{"compound": "interstitial B at the coincidence interface of B20 CoSi(001) with Ti-terminated TiN(111)", "system": "interfacial solute density of one atom per 1.15 nm², 6:15 surface cells in coincidence at 0°, TiN side strained by 1.5% and -2.4%", "method": "r2SCAN", "remark": "not checked against measurements; an idealized interface, with no sites tried inside the TiN; the host has moments that may be an artifact; the interface was relaxed in a higher electronic state; the conductor would break within itself first", "fracture-surface segregation energy of an interstitial solute relative to bulk CoSi, solute on the TiN side (negative if bound) [eV]": -2.25}
{"compound": "polar orthorhombic HfO2 with Si substituting for 6.25% of the cations", "system": "epitaxial constraint: polar phase (001), biaxial strain -3%, orientation of lowest energy for this phase, 1 SQS, Hf30Si2O64", "method": "PBEsol", "remark": "not checked against measurements", "relative energy (polar Pca2_1 film = 0) [meV per formula unit]": -21.3}
{"compound": "intermetallic NiAl", "space_group": "No. 221", "system": "slip by 1/2[1-11] on the (110) plane, εxx = εyy = +2%, with x and y in the plane", "method": "RPBE on r²SCAN geometries", "remark": "not checked against measurements", "γ_usf with in-plane atomic positions held fixed and relaxation along the plane normal [mJ/m²]": 768, "generalized stacking fault energy (GSFE) at the end of the slip path, relaxed only normal to the fault plane [mJ/m²]": 710}
{"compound": "dissociative electron capture by gaseous Co(CO)(NO)(PF3) to form the Co(CO)(NO)⁻ anion and neutral PF3", "method": "r²SCAN-D4//ωB97X-D3(BJ)", "remark": "not checked against measurements", "Eth (thermochemical, 0 K) [eV]": 0.12}
{"compound": "reaction of Si(OH)3(N(CH3)2) with H2O in water to form CH3(NHCH3) and Si(OH)4", "system": "solutes in molecular (undissociated) form, 1 M in pure water, implicit solvation only", "method": "r²SCAN-D4/SMD//B3LYP-D4", "remark": "checked against only a few measurements", "change in Gibbs energy on reaction at 25 °C [kJ/mol]": -66.4}
{"compound": "clean GaAs(110) surface", "system": "surface Ga atom (bonded to 3 As, and to Cl of the adsorbate; 0.2 Å below the adsorbate-free surface's top heavy atom) beside reacted SiCl4 (split into Cl3Si (on As) and Cl (on Ga)), coverage = 0.74/nm2", "method": "r²SCAN ΔSCF on r²SCAN+rVV10 geometries", "remark": "its lab check passed, but had no case like this; its calibration, in a metal, may not carry over; other products may be lower", "Ga 2p3/2 core-level binding energy (CLBE, from the surface's pre-adsorption vacuum level, aligned to one measured peak) [eV]": 1122.00}
{"compound": "electron-impact ion-pair formation from gas-phase SnH2(OH2) giving SnH(OH2)⁺ and H⁻", "method": "r²SCAN-D4//ωB97X-D3(BJ)", "remark": "not checked against measurements", "Eth (thermochemical, 0 K) [eV]": 8.36}
{"compound": "amorphous HfO2 film surface with an areal OH density of 6.7/nm²", "system": "reaction O-[C3H7Cl2Si]* + HfCp(NMe2)3 → O-Hf(C5H5)(NMe2)2* + [C3H7Cl2Si]NMe2* (HfCp(NMe2)3 = (cyclopentadienyl)tris(dimethylamido)hafnium) at a full inhibitor layer of trichloro(propyl)silane (bound by Si(nPr)Cl3 + H* → SiC3H7Cl2* + HCl; 2.5 per nm²), less one molecule per cell,, surface cell area 1.19 nm², p = 10 Pa", "method": "transition-state theory on HSE06-D3(BJ)//r²SCAN+rVV10", "remark": "not checked against measurements; one patch of a glass that a learned potential made; other bonds change too; with estimated vibrations", "log10 of the site-normalized net reaction rate in s⁻¹ at 150 °C, with competing channels neglected": -19.5, "log10 of the site-normalized net reaction rate in s⁻¹ at 250 °C, with competing channels neglected": -17.2, "log10 of the site-normalized net reaction rate in s⁻¹ at 350 °C, with competing channels neglected": -15.5}